At the PET-OMat-S (machine-learned potential) level, PbHgS2 (lead mercury sulfide) (P3m1) shows a lowest optical phonon at the zone centre (negative if imaginary) of 16.29 cm⁻¹.